Simulation summary

At the HISS level, a V_O + NH complex near the a-HfO2/a-In2O3 interface (1.3 angstroms inside the In2O3 (amorphous) from interface 1) (remark: one site in one model; one charge is only metastable; the glass itself may hold the carrier; the passivant doesn't stay bonded at the defect; a nearby site is lower; a lower state of another sort isn't counted; includes a wider rearrangement of the stack; its depth differs with its charge; the same calculation in HSE06 missed its lab check) shows a thermodynamic charge-state transition energy (+4/+3) measured from the valence band top of amorphous In2O3 of 3.30 eV.